First-principles data

Within r²SCAN + T-matrix, the point defect Si$_\text{i}$ in sapphire (Al$_{2}$O$_{3}$) (defect charge of +2) (remark: not checked against measurements; the defect's scattering is probably a little low; a charged defect's resonance can depend on the cell's size) is found to have a lowest resonant phonon-scattering frequency (sharp or broad, from the scattering phase shifts) of 4.9 THz. The point defect Na$_\text{i}$ in 4H-SiC (4H polytype, charge state +1) was studied in r²SCAN + T-matrix (remark: not checked against measurements; the defect's scattering is probably a little low; a charged defect's resonance can depend on the cell's size), where its lowest resonant phonon-scattering frequency (sharp or broad, from the scattering phase shifts) equals 9.9 THz.